[DD-RSH-CAM] ordered Ga0.75Al0.25P in P-43m, No. 215, Al-site Zn (Zn_Al), an ordered alloy (remark: this method missed its lab check): highest stable charge = 0.00 e, lowest stable charge = -1 e
[harmonic transition-state theory on optB88-vdW//rev-vdW-DF2] CH3CH2OH* → CH3CHOH* + H* on Cp-precovered Rh(111) (1.9 Cp/nm²), 1.57 nm² cell (remark: the same calculation in rev-vdW-DF2 missed its lab check on clean surfaces' barriers): log10 of the forward rate constant in s⁻¹ (200 °C) = 6.9, log10 of the forward rate constant in s⁻¹ (300 °C) = 8.0, log10 of the forward rate constant in s⁻¹ (400 °C) = 8.7, log10 of the backward rate constant in s⁻¹ (300 °C, per site at unit coverages) = 7.1
[r2SCAN] Au atom inserted into amorphous Pd80Si20, relaxed from the largest voids, mean over sites (remark: not checked against measurements; a learned potential made the glass; other atoms move most in some hops): solution energy at the easiest hop's saddle (against bulk Au) = 1.53 eV
[optB88-vdW//rev-vdW-DF2] H2* → 2 H* on silicon-terminated TaSi2(10-12) precovered with 9.2 chlorine atoms per square nanometre, 1.53 nm² cell (remark: the same calculation in rev-vdW-DF2 missed its lab check on clean surfaces' barriers; the layer has a lower arrangement that the search missed; the surface itself rearranges; counts from the reactant's rearranged layer; the top may be too high, as its layer is in a higher form than the reactant's; may include a further rebuilding of the surface; the layer is metastable; getting through the layer probably has a higher barrier; the clean surface's value is doubtful; it binds differently on the clean surface): energy of the transition state less that on the clean surface, both relative to the gas = -0.04 eV
[LAK with a full core hole on r2SCAN geometries] amorphous phase of In-Ga-Zn-O with 1:4:1 cation stoichiometry, O atom (neighbours Ga at 1.95 Å (which has 5 O), Ga at 2.10 Å (5 O), In at 2.14 Å (5 O), In at 2.17 Å (6 O); 2.45 Å from the defect) at an O vacancy (charge 0; the missing O was bonded to 1 In, 2 Ga and 1 Zn; nearest metals Ga at 1.5 Å, Zn at 1.7 Å, Ga at 2.3 Å, In at 2.3 Å and Ga at 3.5 Å) (remark: such values missed their lab check; a learned potential made the glass): shift of the onset of the O K-edge absorption (relative to the same atom without the defect) = -0.09 eV, shift of the centroid of the O K-edge absorption (relative to the same atom without the defect) = -0.14 eV
[HSE06//r2SCAN+rVV10] initially pristine α-quartz SiO2(0001) siloxane surface in which 1.4 oxygen atoms per nm² have each been exchanged for 2 Cl, reaction O(surface) + 2 HCl(g) → 2 Cl(surface) + H2O(g), 1.44 nm² cell (remark: not checked against measurements; a rebuilt layer, which a real surface needn't reach): mean reaction energy (from zero up to this coverage) = 0.11 eV, mean reaction energy (from 0.7 per nm² up to this coverage) = 0.31 eV
[r2SCAN] Se-doped 3C-SiC (F-43m, 7.6×10²⁰ cm⁻³, 1.56% of C sites substituted), periodic array of neutral dopants, at the undoped r2SCAN lattice, no spin-orbit coupling (remark: the same calculation in HSE06 missed its lab check; the Fermi level is uncertain): Fermi level above the valence band edge = 2.189 eV
[DD-PBE0 on HSE06 geometries] corundum (Al2O3), Zn–Ge defect pair (Zn_Al–Ge_Al), charge -1, spin 1/2, about C3 symmetry, nucleus: Al with 6 O at 1.83 to 1.99 Å, 2.82 Å from the atom with the most spin, mean of 3 alike (remark: this charge is never the stable one): quadrupole coupling eQVzz/h of ²⁷Al = 3.16 MHz, net spin on the atom (in its Voronoi cell) = -0.001 electrons